Simulation summary

Formula  Space group  Case  Theory  Remark  E$_{vac}$ − E$_F$ [eV]
IrNi$_5$Zn$_4$  P4/mmm  (110) surface, t$_{film}$ = 7.4 Å  TM  -  4.78
ZnInGa  C2/m  (001) surface, 17.9 Å film  MVS  doubtful: the run may have ended in a false, metastable or unconverged electronic or spin state  4.22
LiTaIrAl  F-43m  (110) surface, t$_{film}$ = 6.5 Å  EV93  -  3.42
ScAuSn  P6$_3$mc  (10-10) surface, t$_{film}$ = 3.9 Å  DFT-PBEsol  -  4.53
BaCrS$_3$  P6$_3$/mmc  (10-10) surface, t$_{film}$ = 5.7 Å  DFT-PBEsol  -  4.02
HfTi$_2$V$_2$N$_5$  I4/mmm  (110) surface, t$_{film}$ = 8.5 Å  hybrid DFT (HSE06)  -  2.75
LaIrPtSi$_2$  P4/nmm  (100) surface, t$_{film}$ = 4.2 Å  DFT (r2SCAN)  -  3.97
La$_3$Pd$_6$Zn$_2$Al  -  thin film exposing the (10-10) face, thickness ≈ 10 Å, indices referred to the ordered cell, Sc substituted for the outermost La  DFT (r2SCAN)  doubtful: the cells may differ in a second way, such as a distortion that only some of them made, so their differences needn't come from the stated change  4.11
NiCu2Zn3  P-3m1  (10-10) surface, 10.6 Å film  DFT (r2SCAN)  -  4.43
TaGeTe$_4$  -  Si substituting for Ge in a sheet, substituted fraction x = 1/6  DFT (LDA)  doubtful: the cells may differ in a second way, such as a distortion that only some of them made, so their differences needn't come from the stated change  4.68
Ti$_2$WSi$_2$  P4/mbm  (101) surface, t$_{film}$ = 10.6 Å  hybrid DFT (HSE06)  -  3.99
Pd8AgZn2  Immm  (010) surface, 10.3 Å film  HSEsol  -  4.97
La$_6$RhCo$_2$  P-31m  (11-20) surface, t$_{film}$ = 7.0 Å  r2SCAN+rVV10  -  2.63
Ta2W  -  (001) film, about 10 Å thick, with Nb for the outermost Ta  hybrid DFT (HSE06)  -  3.80
Mn$_3$Co$_7$  P4/mmm  (101) surface, t$_{film}$ = 4.8 Å  DFT-PBEsol  not the ground state; doubtful  4.51
Y$_4$Ge$_2$N  I4/mmm  (001) surface, t$_{film}$ = 15.1 Å  hybrid DFT (HSE06)  -  2.63
PdZrAs2  -  (100) film, about 8 Å thick (on the ordered crystal's own axes), with Pt for the outermost Pd  hybrid DFT (HSE06)  -  4.70
HT-TiPtGe  -  (010) surface, t$_{film}$ = 3.9 Å  DFT (r2SCAN)  -  4.48
La2CuSi  R3m  (11-20) surface, 8.4 Å film  DFT (r2SCAN)  -  2.95
(100) DyGe2Ni2 surface  I4/mmm  8.1 Å slab  DFT (r2SCAN)  -  4.15
IrRh$_2$In$_4$  -  thin film exposing the (10-11) face, with a thickness of about 8 Å, orientation given in the ordered crystal's own axes  hybrid DFT (HSE06)  -  3.99
Ti$_4$SiC$_2$As  P-6m2  (11-20) surface, t$_{film}$ = 6.2 Å  DFT-PBEsol  -  3.55
Mg$_6$MnGa$_2$  -  thin film exposing the (10-10) face, thickness ≈ 14 Å, indices referred to the ordered cell, Sn substituted for the outermost Ga  BEEF-vdW  -  4.06
Ta$_{10}$W  C2/m  (001) surface, t$_{film}$ = 18.5 Å  BEEF-vdW  -  4.16